crystal & space group & theory & result \\
\hline
TiRhCuSn & No. 216 & HSE & calculated direct band gap 1.542 eV \\
MgScHf & No. 129 & GGA-PBEsol & E_form -0.03 eV atom⁻¹ \\